Calculated properties

Formula & Case & Functional & Remark & Result \\
\hline
non-crystalline Ga-Zn oxide of metal composition Ga:Zn = 1:2 & Zn atom (neighbours O at 1.92, 2.01 and 2.02 Å; H at 1.60 Å; nearest metal Zn at 2.80 Å; 1.6 Å from the defect) at interstitial H (charge -1; as H on metal; nearest metals Zn at 1.6 Å, Zn at 1.7 Å, Ga at 2.7 Å, Zn at 3.0 Å and Ga at 3.5 Å) & DFT (r2SCAN) & such values missed their lab check; a learned potential made the glass; usually not the lowest form at this charge; includes a lasting rearrangement of the glass & C_Q (e²qQ/h) of ⁶⁷Zn -17.7 MHz; asymmetry parameter η of the electric field gradient tensor 0.29 \\
non-crystalline In-Zn oxide of metal composition In:Zn = 1:3 & Zn atom (bonded to 4 O at 1.92 to 2.06 Å), quenched structure 5, no defects & r2SCAN with semicore states & such values missed their lab check; a learned potential made the glass & C_Q (e²qQ/h) of ⁶⁷Zn 15.6 MHz \\